PET-OMat-S (machine-learned potential) gives Sc4TiMnPt6 (space group P-3m1, no. 164) an elastic constant C44 of 44.02 GPa, a Poisson's ratio (Hill average) of 0.283, a longitudinal speed of sound in a polycrystal of 4.473 km/s, a transverse speed of sound in a polycrystal of 2.462 km/s and an elastic Debye temperature of 316.9 K.
rVV10 gives Ca2CoO3Br (space group P4/nmm, no. 129) an elastic constant C44 of 24.19 GPa and a Poisson's ratio (Hill average) of 0.236.
PET-OMat-S (machine-learned potential) predicts that Co2Al2Pb (space group P-3m1) has an elastic constant C44 of 55.11 GPa, a Poisson's ratio (Hill average) of 0.306, a longitudinal speed of sound in a polycrystal of 4.914 km/s, a transverse speed of sound in a polycrystal of 2.600 km/s and an elastic Debye temperature of 344.6 K.
PET-MAD-S 1.6 (machine-learned potential) predicts that RbTlAg2Te2 (space group P-3m1) has an elastic constant C44 of 13.43 GPa, a Poisson's ratio (Hill average) of 0.284, a longitudinal speed of sound in a polycrystal of 2.640 km/s, a transverse speed of sound in a polycrystal of 1.449 km/s and an elastic Debye temperature of 151.0 K.
MACE-MPA-0 (machine-learned potential) gives Sc2LiCu2 (space group I4/mmm, no. 139) an elastic constant C44 of 35.99 GPa, a Poisson's ratio (Hill average) of 0.265, a longitudinal speed of sound in a polycrystal of 4.784 km/s, a transverse speed of sound in a polycrystal of 2.706 km/s and an elastic Debye temperature of 343.4 K.
PET-OMat-S (machine-learned potential) predicts that Fe2Pt3Ni2 (space group I4mm, no. 107) has an elastic constant C44 of 100.4 GPa, a Poisson's ratio (Hill average) of 0.182, a longitudinal speed of sound in a polycrystal of 3.748 km/s, a transverse speed of sound in a polycrystal of 2.337 km/s and an elastic Debye temperature of 323.6 K.
r²SCAN+rVV10 predicts that Sn2PbS3 (space group I4/mmm) (on the lattice of Sn2HgS3) has an elastic constant C44 of 11.78 GPa and a Poisson's ratio (Hill average) of 0.327.
MACE-MPA-0 (machine-learned potential) predicts that K3Na2Br5 (space group I4/mmm, no. 139) has an elastic constant C44 of 6.59 GPa, a Poisson's ratio (Hill average) of 0.277, a longitudinal speed of sound in a polycrystal of 3.143 km/s, a transverse speed of sound in a polycrystal of 1.745 km/s and an elastic Debye temperature of 178.4 K.